Simulation summary

A B-on-Si substitution in α-quartz SiO2 (charge 0, spin 1/2, about C1 symmetry, nucleus: B with 3 O at 1.37 Å, part of the defect, 2.39 Å from the atom with the most spin) was studied in DFT-HSE06 (remark: in a test radical the isotropic part was over 25% off the all-electron value), where its principal ¹¹B hyperfine coupling constant of smallest magnitude equals -1.41 MHz, its intermediate-magnitude principal value of the ¹¹B hyperfine tensor equals -1.75 MHz, its ¹¹B principal hyperfine component Azz (largest in magnitude) equals 2.59 MHz and its core polarisation term of the ¹¹B isotropic HFCC equals 0.08 MHz.
scission of chemisorbed BBB into adsorbed B2 and adsorbed B on CsCl-type RuSi(110) with Ru/Si termination was studied in harmonic transition-state theory on r2SCAN+rVV10//rev-vdW-DF2 (remark: the same calculation in rev-vdW-DF2 missed its lab check on barriers; the surface itself rearranges; the saddle has no imaginary mode on a rigid slab), where its lg(k_fwd/s⁻¹) at 200 °C equals -1.8, its lg(k_fwd/s⁻¹) at 300 °C equals 0.9 and its lg(k_fwd/s⁻¹) at 400 °C equals 2.7.
Within DFT-r2SCAN, a Ga atom (with a share of the trapped electrons; neighbours O at 1.84, 1.86 and 1.92 Å; nearest metal In at 2.63 Å; 1.71 Å from the defect) at an O vacancy holding one H (charge -1; as H on metal; the missing O was bonded to 2 In, 1 Ga and 1 Zn; nearest metals Zn at 1.7 Å, Ga at 1.7 Å, In at 2.0 Å, In at 2.3 Å and Zn at 3.2 Å) in amorphous InGaZnO4 (cooled at 3 K/ps) (remark: a learned potential made the glass; it may ionize in a larger cell; metals trap two of the electrons, and in HSE06 such forms are almost never as stable as charge +1) is found to have a number of s electrons gained within the atom's sphere on introducing the defect of 0.08.
An O atom (bonded to 3 Ga; 3.47 Å from the defect) at an O vacancy (charge +2; the missing O was bonded to 3 Ga; nearest metals Ga at 2.2 Å, Ga at 2.4 Å, Ga at 2.7 Å, Ga at 3.4 Å and Ga at 3.5 Å) in amorphous Ga2O3 was studied in DFT-r2SCAN (remark: not checked against measurements; a learned potential made the glass; without the cell's charged background, about 0.2 eV higher per unit of positive charge; with the core hole its sign may differ), where its initial-state O 1s core-level binding energy shift relative to the O average in the defect-free film equals 0.45 eV and its initial-state chemical shift of the O 1s XPS binding energy from the same atom's defect-free value equals 0.24 eV.
Within r2SCAN+rVV10, a surface Mo atom (bonded to 10 Mo, and to C and Pt of the adsorbate; 0.1 Å above the adsorbate-free surface's top heavy atom; one of 2 alike) beside the adsorbed product of the step Pt(MeCp)Me3 → Pt(MeCp)Me2* + Me* on pristine molybdenum (110) substrate (adsorbed at an areal density of 0.89/nm²) (remark: the product may have lower forms) is found to have a minimum Mo–Mo bond length of 2.64 Å, a max. Mo-Mo bond distance of 3.17 Å, an interatomic distance of the Mo-C bond (substrate to adsorbate) of 2.34 Å and an interatomic distance of the Mo-Pt bond (substrate to adsorbate) of 2.68 Å.
the reaction SiCl2SiCl3* → SiCl3* + SiCl2* on Si-terminated tetragonal MoSi2(112) precovered with 7.3 N per nm² (1.24 nm² cell) was studied in harmonic transition-state theory on RPBE//rev-vdW-DF2 (remark: the surface itself rearranges; the layer has a lower arrangement that the search missed; may include a further rebuilding of the surface; a lower path, on which other bonds change too, may exist), where its lg(k_fwd/s⁻¹) at 200 °C equals -6.5, its lg(k_fwd/s⁻¹) at 300 °C equals -3.2 and its lg(k_fwd/s⁻¹) at 400 °C equals -0.8.
gaseous CClI (name: chloroiodomethylene) was studied in ωB97M-V//ωB97X-D3(BJ), where its proportion of C 2p character in the extra electron's orbital in the optimised anion structure equals 75 %, its proportion of Cl 3p character in the extra electron's orbital in the optimised anion structure equals 12 %, its proportion of I 5p character in the extra electron's orbital in the optimised anion structure equals 10 % and its √⟨r²⟩ of the excess-electron orbital at the anion's equilibrium structure equals 1.6 Å.
a pair of neutral Ag and Pb atoms in vacuum (pair energy minus the sum of the isolated-atom energies, lowest state found) was studied in scalar-relativistic ωB97M-V (remark: not checked against measurements), where its potential energy of interaction with the atoms 0.4 Å apart equals 8494.4 eV, its potential energy of interaction with the atoms 0.45 Å apart equals 5939.6 eV, its potential energy of interaction with the atoms 0.5 Å apart equals 4296.3 eV, its potential energy of interaction with the atoms 0.6 Å apart equals 2412.1 eV, its potential energy of interaction with the atoms 0.7 Å apart equals 1399.2 eV and its potential energy of interaction with the atoms 0.8 Å apart equals 832.7 eV.
Within DFT-r2SCAN, an O vacancy in HfO2 in Pca2_1, No. 29 (minimum-energy configuration at every charge state) (remark: not checked against measurements) is found to have a relaxation volume for q = +1, EF at the VBM of -0.9 Å^3 and a ΔV_rel (q = +1, EF = EC) of 0.9 Å^3.
Within DFT-r2SCAN, CsCl-type LuPd in Pm-3m (remark: not checked against measurements) is found to have a G/A (ballistic) across (001) of 0.797 ×10¹⁵ S/m², a G/A (ballistic) across (110) of 0.899 ×10¹⁵ S/m², a G/A (ballistic) across (111) of 0.940 ×10¹⁵ S/m² and a direction-averaged specific Sharvin conductance of 0.892 ×10¹⁵ S/m².
gaseous NiMe2 (name: dimethylnickel) was studied in binary-encounter-Bethe (BEB) theory on Hartree-Fock orbitals with an ωB97M-V threshold (remark: not checked against measurements; its ionization threshold is unsure; Hartree-Fock's electronic state may differ from DFT's; a ground state's spin is unsure), where its total ionisation cross section σ_ion for 10 eV electrons equals 0.114 Å², its total ionisation cross section σ_ion for 12 eV electrons equals 0.489 Å², its total ionisation cross section σ_ion for 15 eV electrons equals 1.41 Å², its total ionisation cross section σ_ion for 20 eV electrons equals 3.48 Å², its total ionisation cross section σ_ion for 30 eV electrons equals 6.37 Å² and its total ionisation cross section σ_ion for 50 eV electrons equals 8.76 Å².
Within DFT-r2SCAN, the Σ11 (113)[1-10] symmetric tilt grain boundary in rock-salt TiC (remark: not checked against measurements) is found to have a GB energy of 1.408 J/m^2 and an excess volume per unit area of 0.15 Å.
the gas-phase protolysis Ru(C2H5)Cp(CO)2 + HI → Ru(C2H5)I(CO)2 + CpH was studied in transition-state theory with Eckart tunneling on r2SCAN-D4//ωB97X-D3(BJ) (remark: the same calculation in ωB97M-V missed its lab check on rates), where its base-10 logarithm of the limiting high-pressure rate constant k∞ in cm³ molecule⁻¹ s⁻¹ at 100 °C equals -27.6, its base-10 logarithm of the limiting high-pressure rate constant k∞ in cm³ molecule⁻¹ s⁻¹ at 200 °C equals -24.7, its base-10 logarithm of the limiting high-pressure rate constant k∞ in cm³ molecule⁻¹ s⁻¹ at 300 °C equals -22.8 and its base-10 logarithm of the limiting high-pressure rate constant k∞ in cm³ molecule⁻¹ s⁻¹ at 400 °C equals -21.4.
a C dangling bond (backed by three Si) near the interface of SiO2 on the polar faces of 4H-SiC (model 3) (1.0 Å into the 4H-SiC from interface 2, the C face, (000-1), of 4H-SiC against SiO2) was studied in DFT-HSE06 (remark: one site in one model; this method missed its lab check), where its isotropic C-13 HFC of the atom with the most spin, q = 0 equals 105.6 MHz.
O-vacancy defect near the interface of an amorphous Al2O3 film on amorphous In3GaZn2O8 (0.4 Å into the amorphous In3GaZn2O8 from interface 1, total charge +2, reaction: H in the O vacancy + H on a nearby anion → the vacancy + H2) was studied in r2SCAN + transition-state theory with a kT/h prefactor (remark: one path at one site in one model; not checked against measurements), where its log10 of the ZPE-corrected forward rate constant in s⁻¹ at 125 °C equals 1.9, its log10 of the ZPE-corrected forward rate constant in s⁻¹ at 400 °C equals 6.6, its common logarithm of the zero-point-corrected back-reaction rate in s⁻¹ at 125 °C equals 6.2 and its common logarithm of the zero-point-corrected back-reaction rate in s⁻¹ at 400 °C equals 9.2.
Cu substituting for Si at the Σ19 (331)[1-10] symmetric tilt grain boundary in diamond-cubic Si (in charge state 0, with 0.97 nm² of boundary area per solute atom) was studied in DFT-PBEsol (remark: not checked against measurements), where its lowest segregation energy, referenced to a substitutional site in bulk Si (negative values favour segregation) equals -0.46 eV.
Within r2SCAN+rVV10, the reaction O-[C6H15Si]* + MoCl5 → O-MoCl4* + [C6H15Si]Cl at a full inhibitor layer of butyl(dimethylamino)dimethylsilane (bound by SiMe2(nBu)(NMe2) + H* → SiC6H15* + C2H7N; 2.7 per nm²) on amorphous Al2O3 surface bearing 7.2 OH groups per nm² (simulation cell cross-section 1.11 nm²) (remark: not checked against measurements; one patch of a glass that a learned potential made; the separated products may be too high; the slab has a lower form) is found to have a ΔEr for non-interacting reactants going to non-interacting products of -0.38 eV.
the reaction H3PO4 + SiF(OH)3 → H2O + SiF(OH)2(OP(O)(OH)2) in water (1 M undissociated species in pure water, implicit solvent only) was studied in ωB97M-V/SMD//B3LYP-D4 (remark: checked against only a few measurements), where its reaction free energy at 25 °C equals 13.5 kJ mol⁻¹ and its electronic reaction energy equals -4.9 kJ mol⁻¹.
the gas-phase reaction SiF3(NEtMe) → SiHF3 + MeN=CHMe was studied in ωB97M(2)//PBE0-D3(BJ) (remark: not checked against measurements), where its molar enthalpy of reaction, Δ_rH_m, at 298 K equals 148.0 kJ mol⁻¹.
Ir(C2H4)* → Ir* + C2H4* on Ir(111) with 9.7 preadsorbed Zn atoms per nm² (cell cross-section 1.03 nm^2) was studied in r2SCAN+rVV10//rev-vdW-DF2 (remark: the same calculation in rev-vdW-DF2 missed its lab check on clean surfaces' barriers; the surface itself rearranges; only an estimate, as no saddle converged), where its Ea from the adsorbed reactant equals 1.82 eV and its reverse activation energy relative to the separately adsorbed products equals 0.81 eV.
Within LAK + Boltzmann transport with a constant relaxation time, Ca4In2N in I41/amd (r2SCAN structure) (remark: the same calculation in r2SCAN missed its lab check on Hall coefficients for a constant mean free path; so anisotropic that a polycrystal's value can lie far from the mean) is found to have an ordinary RH (B ∥ a, B → 0, 295 K) of 12.3 ×10⁻¹⁰ m³/C, a weak-field ordinary Hall constant at 295 K for a c-axis field (positive if hole-like) of 3.01 ×10⁻¹⁰ m³/C and a 295 K ordinary Hall coeff. (low field, avg. over directions, − for electrons, + for holes) of 9.17 ×10⁻¹⁰ m³/C.
Within transition-state theory on rev-vdW-DF2//r2SCAN+rVV10, the reaction N-H* + Ru(tmm)(CO)3 → N-Ru(CO)3(tmm·H)* (Ru(tmm)(CO)3 = tricarbonyl(trimethylenemethane)ruthenium) at a full inhibitor layer of hexafluoroacetylacetone (enol) (bound by Hhfac + NH2* → C5HO2F6* + NH3; 1.7 per nm²), less one molecule per cell, on a-Si3N4 with 4.3 NH2/nm² and 4.3 NH/nm² (1.16 nm² periodic slab, gas held at 10 Pa) (remark: not checked against measurements; its edge-sharing tetrahedra may be unusually reactive; one patch of a glass that a learned potential made; the slab has a lower form; with estimated vibrations) is found to have an Arrhenius activation energy at 250 °C, relative to the adsorbed state of 1.03 eV, a common logarithm of the forward reaction rate coefficient (per second, from the adsorbed state) at 250 °C of 3.0, a log10(k_rev/s⁻¹) at 250 °C of 6.0 and a log₁₀ of the forward reaction rate per surface site (s⁻¹) at 250 °C, back reaction ignored of -5.1.
Within DFT-r2SCAN, a Zn atom (bonded to 5 O; to 4 O without the defect; 2.02 Å from the defect) at an O vacancy (charge +2; the missing O was bonded to 2 In and 1 Zn; nearest metals Zn at 2.0 Å, In at 2.4 Å, In at 2.6 Å, In at 3.1 Å and Zn at 3.1 Å) in amorphous In-Ga-Zn oxide (In:Ga:Zn = 4:2:3) (remark: such values missed their lab check; a learned potential made the glass) is found to have a C_Q(⁶⁷Zn) of 23.5 MHz and a quadrupolar asymmetry parameter ηQ of 0.36.
Within HSE06 on r2SCAN geometries, Ge-substituted 4H-SiC (P63mc, 2.08% of C atoms replaced, dopant density 1.0×10²¹ cm⁻³) (ordered neutral k-site dopants, 4 Si neighbors, undoped-host lattice (r2SCAN), site sym. 3m, w/o SOC) (remark: not checked against measurements) is found to have a calculated host bandgap before doping of 3.136 eV.
layered hexagonal (held flat) GaN with Er on 33.3% of the cation sites (stress-free, one quasi-random Ga32Er16N48 cell) was studied in r2SCAN+rVV10 (remark: the same calculation in HSE06 missed its lab check; 4f levels left out), where its calculated band-gap energy (counting any defect levels) equals 1.5 eV.
Within optB88-vdW//rev-vdW-DF2, the reaction Al(CH3)2ClF* → Al(CH3)2F* + Cl* on Al-terminated Al3Ti(110) (remark: this method puts whole depositions too far uphill) is found to have an energy of reaction with all species adsorbed separately of 0.26 eV.
Within DFT-PBEsol, Ca-substituted polar orthorhombic HfO2 with Ca on 3.12% of cation sites and 1.56% of the O sites vacant to compensate it (Hf31CaO63 SQS (one configuration), (001) film strained biaxially by +3%, collective polarization reversal, anions crossing the cation planes, Pbcm-mediated) (remark: not checked against measurements) is found to have an energy barrier for polarization reversal of 170.6 meV per formula unit, a total energy change on polarization reversal with the dopant configuration frozen of 0.0 meV per formula unit and a half of the polarisation reversal 2P_s along the c-axis of 71.9 μC cm⁻².
Within HSE06 on r2SCAN+rVV10 geometries, polar o-phase ZrO2 with Ce replacing 6.25% of the cations plane by plane, in adjacent cation planes normal to its b axis (free of stress, Zr30Ce2O64 per cell, easiest unconstrained route found for 180° polarization switching in 32 formula units) (remark: not checked against measurements; its saddle is one of uniform reversal) is found to have an energy barrier for polarization reversal of 30.9 meV per formula unit.
the aqueous SiH2(GeH3)-GeH3 + H3PO4 reaction (Si–Ge cleavage, SiGe cluster model) (microsolvated by 3 additional H2O, c(etchant) = 1 mol/L, direct path without an adduct) was studied in ωB97M-V/SMD//B3LYP-D4 (remark: this method missed its lab check; in ωB97M-V/SMD it lies below a neighboring minimum, so is no barrier from that side), where its G(TS2) − G(separated reactants) for H transfer at 25 °C equals 103.2 kJ mol⁻¹.
Within DFT-HSE06, a Fe-on-Zr substitution in monoclinic ZrO2 (charge +1, spin 5/2, about C1 symmetry, nucleus: Fe with 6 O at 1.80 to 2.22 Å, part of the defect and with the most spin) (remark: transition-metal guests' couplings missed their lab check; the orbital term is left out, and may be large) is found to have an isotropic ⁵⁷Fe hyperfine coupling constant A_iso of -10.5 MHz and an axial component T of the ⁵⁷Fe hyperfine tensor (A∥ = a_iso + 2T) of 2.50 MHz.
Within DFT-r2SCAN, the Σ7 (21-30)[0001] symmetric tilt grain boundary in AlB2-type TiB2 is found to have a d_min(B-B) of 1.66 Å, a closest B-Ti approach of 2.19 Å and a d_min(Ti-Ti) of 2.68 Å.
the gas-phase reaction BEt3 + NH3 → BEt2(NH2) + C2H6 was studied in transition-state theory on ωB97M-V//PBE0-D3(BJ) (remark: not checked against measurements; the barrier from the reactants' complex may be much higher), where its decadic logarithm of the rate per molecule (s⁻¹) at T = 200 °C with 100 Pa of the co-reactant equals -8.2, its decadic logarithm of the rate per molecule (s⁻¹) at T = 300 °C with 100 Pa of the co-reactant equals -6.4 and its decadic logarithm of the rate per molecule (s⁻¹) at T = 400 °C with 100 Pa of the co-reactant equals -5.0.